Computed values

When Ag6 Ca3 Si2 Sn4 (C2/m) is calculated with PET-MAD-S 1.6 (machine-learned potential), the polycrystalline transverse sound velocity is 1.834 km s⁻¹ and the elastic-constant Debye temperature TD is 216.8 K.

When Cd3 Hg6 Se4 Te8 Zn3 (C2) is calculated with PET-MAD-S 1.6 (machine-learned potential), the polycrystalline transverse sound velocity is 1.509 km s⁻¹ and the elastic-constant Debye temperature TD is 160.0 K.